Calculated properties

r2SCAN run on MoV2 (110) (I4/mmm), 6.4 Å film finished: average DOS within approximately ±0.2 eV of the Fermi level = 1.221 states/eV per atom
optPBE-vdW run on Ti2Ru3Ni2Al3 (P4mm), (110) surface, 8.5 Å film finished: average DOS within approximately ±0.2 eV of the Fermi level = 0.556 states/eV per atom
SG4 run on CuTiSb (001) (I4/mmm), 13.4 Å film finished: average DOS within approximately ±0.2 eV of the Fermi level = 0.716 states/eV per atom
LDA run on Cu2AgMg (100) (I4/mmm), 3.8 Å film finished: average DOS within approximately ±0.2 eV of the Fermi level = 0.398 states/eV per atom
r²SCAN+D3(BJ)-ATM run on Pt3Se4Te2 (Cm) finished: average DOS within approximately ±0.2 eV of the Fermi level = 0.268 states/eV per atom
rVV10 run on β-technetium trichloride finished: average DOS within approximately ±0.2 eV of the Fermi level = 1.166 states/eV per atom
vdW-DF3-opt1 run on Au3Sb2 (R-3m) finished: average DOS within approximately ±0.2 eV of the Fermi level = 0.436 states/eV per atom
r2SCAN run on Sc4Zr5 (I4/mmm), (110) surface, 6.7 Å film finished: average DOS within approximately ±0.2 eV of the Fermi level = 1.793 states/eV per atom
HSE06 run on MnPdCaGe2 (100) (I-4m2), 8.3 Å film finished: average DOS within approximately ±0.2 eV of the Fermi level = 0.350 states/eV per atom, max. atomic spin moment m_s = 4.218 μ_B
r2SCAN run on Sr2CaAu (Pnma), (010) surface, 10.3 Å film finished: average DOS within approximately ±0.2 eV of the Fermi level = 0.874 states/eV per atom
r²SCAN+SOC run on Zn2AgSc (110) (F-43m), 6.8 Å film finished: average DOS within approximately ±0.2 eV of the Fermi level = 0.557 states/eV per atom
r2SCAN run on Al2Ag2Y (110) (P4/nmm), 4.2 Å film (remark: doubtful) finished: average DOS within approximately ±0.2 eV of the Fermi level = 0.830 states/eV per atom
HISS run on Zn4Sc5La, (101)-cut slab, about 10 Å thick (on the ordered crystal's own axes), with Mg for the outermost Sc finished: average DOS within approximately ±0.2 eV of the Fermi level = 0.576 states/eV per atom
HSE06 run on PtEuGe3 (100) (I4mm), 4.4 Å film finished: average DOS within approximately ±0.2 eV of the Fermi level = 0.506 states/eV per atom, spin polarization around the Fermi energy = -20.99 %, max. atomic spin moment m_s = 6.979 μ_B
vdW-DF3-opt2 run on V3W6Cr2, (110) film, about 8 Å thick (on the ordered crystal's own axes), with Mo for the outermost Cr finished: average DOS within approximately ±0.2 eV of the Fermi level = 0.814 states/eV per atom
r2SCAN run on ordered In0.6Al0.4P (C2/m) finished: average DOS within approximately ±0.2 eV of the Fermi level = 0.415 states/eV per atom
PBEsol run on Rh6Mg5Te (010) (Cmmm), 6.6 Å film finished: average DOS within approximately ±0.2 eV of the Fermi level = 0.603 states/eV per atom
r²SCAN-L run on Ga2PdSr (R-3m) finished: average DOS within approximately ±0.2 eV of the Fermi level = 0.796 states/eV per atom, mean carrier speed at the Fermi energy = 4.541 10⁵ m/s
vdW-DF-C09 run on MgPd3P (P21/m), (010) surface, 5.9 Å film finished: average DOS within approximately ±0.2 eV of the Fermi level = 0.429 states/eV per atom
PBEsol run on InRu2Ta (110) (Fm-3m), 6.7 Å film (remark: doubtful) finished: average DOS within approximately ±0.2 eV of the Fermi level = 0.847 states/eV per atom
HSE06 run on InAu3Sb2 (100) (I4/mmm), 7.9 Å film (remark: doubtful) finished: average DOS within approximately ±0.2 eV of the Fermi level = 0.454 states/eV per atom
rev-vdW-DF2 run on Sn4Pd (100) (P4/nbm), 12.9 Å film finished: average DOS within approximately ±0.2 eV of the Fermi level = 0.527 states/eV per atom
HSE06 run on AlFe2W (110) (P4/mmm), 12.1 Å film finished: average DOS within approximately ±0.2 eV of the Fermi level = 0.361 states/eV per atom
HSE06 run on AlGa2Sr (001) (Pnma), 11.4 Å film (remark: doubtful) finished: average DOS within approximately ±0.2 eV of the Fermi level = 0.332 states/eV per atom